First-principles data

compound & symmetry & theory & remark & formation energy [eV per atom] \\
\hline
MgCdSnS3 & P3m1 & LDA & - & -0.88 \\
ZrTiPd & P4/nmm & r²SCAN-L & - & -0.42 \\
calcium titanium nickel arsenide (CaTiNiAs2) & I-4m2, #119 & r²SCAN-L & - & -0.89 \\
Sn3SSeTe & P3m1, #156 & LDA & doubtful: it includes the strain energy of another functional's geometry & -0.40 \\